CsNa<sub>2</sub>Cl<sub>3</sub>·2H<sub>2</sub>O in #15 | r2SCAN shifted to the HSE06 gap | refractive index at 589 nm (at 5° from c): 1.57 | refractive index at 589 nm (along b): 1.59 | refractive index at 589 nm (nearly perpendicular to the bc plane): 1.60
C<sub>7</sub>H<sub>5</sub>NOS in #2 | r2SCAN+rVV10 shifted to the HSE06 gap | refractive index at 589 nm (at 35° from c): 1.71 | refractive index at 589 nm (perpendicular to the bc plane): 2.02 | refractive index at 589 nm (at 46° from b): 2.20